Within DFT (PBE), CoNi4Si10 in I4/mmm, tetragonal ((001)-plane biaxial strain: -2%) is found to have an out-of-plane strain normal to (001) of 2.938 %. Cs2ClBr in P4/mmm (+1.5% biaxial strain in the (001) plane) was studied in DFT (PBEsol), where its out-of-plane strain normal to (001) equals -0.692 %. LaMnGa2 in P4/mmm, tetragonal ((001)-plane biaxial strain: +1.2%) was studied in DFT (PBEsol), where its out-of-plane strain normal to (001) equals -0.821 %. Within DFT (PBEsol), NbTeF2 in P4/mmm, tetragonal ((001)-plane biaxial strain: +2.4%) is found to have an out-of-plane strain normal to (001) of -0.369 %. ordered Hf0.5Ti0.5O2 in P4/nbm, tetragonal ((001)-plane biaxial strain: -0.8%) was studied in DFT (PBEsol), where its out-of-plane strain normal to (001) equals 0.456 %. Within DFT-LDA, TiVO4 in I-4m2, tetragonal ((001)-plane biaxial strain: -0.75%) is found to have an out-of-plane strain normal to (001) of 1.393 %. K2NaCl3 in I4/mmm, tetragonal ((001)-plane biaxial strain: -3%) was studied in DFT (PBE), where its out-of-plane strain normal to (001) equals 1.155 %. Within DFT (PBEsol), SrPbTi2O6 in I-42m, tetragonal ((001)-plane biaxial strain: -0.5%) is found to have an out-of-plane strain normal to (001) of 0.414 %. Within DFT (PBE), Fe2Si5 in P4/mmm (+1.5% biaxial strain in the (001) plane) is found to have an out-of-plane strain normal to (001) of -0.575 %. Within DFT (PBE), RbBa4Sb3O in I4/mcm, tetragonal ((001)-plane biaxial strain: +1%) is found to have an out-of-plane strain normal to (001) of -0.595 %. ordered AlAs0.5Sb0.5 in P-4m2, tetragonal ((001)-plane biaxial strain: +1%) was studied in DFT (PBE), where its out-of-plane strain normal to (001) equals -0.949 %. Within DFT (PBE), t-ZrO2 ((001)-plane biaxial strain: +2%) is found to have an out-of-plane strain normal to (001) of -0.728 %. Within DFT (PBEsol), Ag2MnSnS4 in I-42m (+2% biaxial strain in the (001) plane) is found to have an out-of-plane strain normal to (001) of -2.896 %. Within r2SCAN meta-GGA, In3GaTe4 in I422 (+3% biaxial strain in the (001) plane) is found to have an out-of-plane strain normal to (001) of -1.260 %. GaAl2As3 in I-4m2, tetragonal ((001)-plane biaxial strain: -2%) was studied in DFT (PBE), where its out-of-plane strain normal to (001) equals 1.800 %. Within r2SCAN meta-GGA, Sr3HfMn2O9 in P4mm, tetragonal ((001)-plane biaxial strain: -2.25%) is found to have an out-of-plane strain normal to (001) of 2.927 %.